Crystal  Case  Method  Remark  Result
a shorted capacitor of wurtzite AlN (0001) between WSi2(110) electrodes  8 cation planes thick, tetragonal WSi2 strained to fit the film, abrupt single-domain model, polarized from bottom to top, with one N vacancy in the outermost layer at the bottom interface, one per 75 Å², neutral cell, planes counted from the interface that the polarization points away from  r2SCAN+rVV10  not checked against measurements; an electrode reconstructed  density of states at the Fermi level in cation plane 7 0.0046 per eV per cation; density of states at the Fermi level in cation plane 8 0.016 per eV per cation
a shorted capacitor of polar (Pca21) Hf0.5Zr0.5O2 (001) on Ti-ended TiN(111) and under Ta(110)  8 cation planes thick, ordered alloy, rock-salt TiN and bcc Ta strained to fit the film, abrupt single-domain model, polarization counted from cubic fluorite, polarized away from the top interface, planes counted from the interface that the polarization points away from  r2SCAN+rVV10  not checked against measurements; the film became distorted at an interface  density of states at the Fermi level in cation plane 7 0.058 per eV per cation; density of states at the Fermi level in cation plane 8 0.33 per eV per cation
(0001)-oriented wurtzite-type Zn0.67Mg0.33O between Ti(0001) electrodes at zero bias  N = 8 cation planes, ordered zigzag-chain alloy, hcp Ti electrodes strained to the film, single domain, planes counted starting at the tail-side interface of P  r2SCAN+rVV10  not checked against measurements; an electrode reconstructed; an interface reacted  density of states at the Fermi level in cation plane 7 0.038 per eV per cation; density of states at the Fermi level in cation plane 8 0.12 per eV per cation
a shorted capacitor of tetragonal (P4mm) PbZr0.5Ti0.5O3 (001) between TiC(001) electrodes  17 cation planes thick, ending in PbO, ordered alloy, rock-salt TiC strained to fit the film, abrupt single-domain model, planes counted from the interface that the polarization points away from  r2SCAN+rVV10  not checked against measurements; the electrode is strained by up to 7.7%  density of states at the Fermi level in cation plane 7 3.7e-07 per eV per cation; density of states at the Fermi level in cation plane 8 1.6e-07 per eV per cation; density of states at the Fermi level in cation plane 9 1.5e-06 per eV per cation; density of states at the Fermi level in cation plane 10 2.3e-06 per eV per cation; density of states at the Fermi level in cation plane 11 2.4e-05 per eV per cation; density of states at the Fermi level in cation plane 12 0.00012 per eV per cation
metal-ferroelectric-metal stack of (001)-oriented Pca2_1 Hf0.5Zr0.5O2 and Si-terminated CoSi2(001) at zero bias  8 cation planes thick, ordered alloy, fluorite-type CoSi2 strained to fit the film, abrupt single-domain model, polarization counted from cubic fluorite, with 1 O added for each outermost cation at its top interface, polarized toward the top interface, planes counted from the interface that the polarization points away from  r2SCAN+rVV10  not checked against measurements; the electrode is strained by up to 5.1%; an electrode reconstructed  density of states at the Fermi level in cation plane 7 0.0015 per eV per cation; density of states at the Fermi level in cation plane 8 0.012 per eV per cation
wurtzite AlN(0001) film sandwiched between two Ag(001) electrodes under short-circuit boundary conditions  monodomain ferroelectric 8 cation layers thick, fcc Ag strained to be commensurate with it, sharp interfaces, layers indexed from the interface where P points into the film  r2SCAN+rVV10  not checked against measurements; the electrode is strained by up to 7.0%; an electrode reconstructed  density of states at the Fermi level in cation plane 7 0.0051 per eV per cation; density of states at the Fermi level in cation plane 8 0.032 per eV per cation
Au(001)/P4mm-PbZr0.5Ti0.5O3(001)/Au(001) junction in short circuit  16 cation planes thick, ending in (Zr,Ti)O2 below and PbO above, ordered alloy, fcc Au strained to fit the film, abrupt single-domain model, polarized away from the top interface, planes counted from the interface that the polarization points away from  r2SCAN+rVV10  not checked against measurements  density of states at the Fermi level in cation plane 7 3.4e-06 per eV per cation; density of states at the Fermi level in cation plane 8 2.1e-06 per eV per cation; density of states at the Fermi level in cation plane 9 3.2e-07 per eV per cation; density of states at the Fermi level in cation plane 10 9.8e-06 per eV per cation; density of states at the Fermi level in cation plane 11 3e-06 per eV per cation; density of states at the Fermi level in cation plane 12 0.00019 per eV per cation
(001)-oriented polar orthorhombic ZrO2 (space group Pca2_1) between short-circuited boron-terminated TiB2(0001) electrodes  single-domain ferroelectric 8 cation planes thick, misfit taken up by straining AlB2-type TiB2, abrupt interfaces, taking P = 0 for cubic fluorite, P directed from plane 1 toward the opposite interface  r2SCAN+rVV10  not checked against measurements  density of states at the Fermi level in cation plane 7 0.0034 per eV per cation; density of states at the Fermi level in cation plane 8 0.074 per eV per cation